Calculated properties

We ran rev-vdW-DF2//r2SCAN+rVV10 on the reaction CoCp(CO)2 → C7H4CoO2* + H* (by C-H scission; CoCp(CO)2 = dicarbonyl(cyclopentadienyl)cobalt) at a full inhibitor layer of butanethiol (bound by BuSH → C4H9S* + ½ H2; 5.7 per nm²) on clean ruthenium (0001) surface (1.57 nm² cell) (remark: not checked against measurements; the inhibitors move aside, over an unknown barrier) and found that its reaction energy from the separated reactants to the adsorbed products is 2.25 eV. When acac loss from adsorbed MoO(acac), giving MoO* + acac*, on Mo(110) (acac: acetylacetonate) is calculated with rev-vdW-DF2 (remark: this method puts whole depositions too far uphill), the reaction energy E_rxn, non-interacting separate adsorbates is 0.57 eV.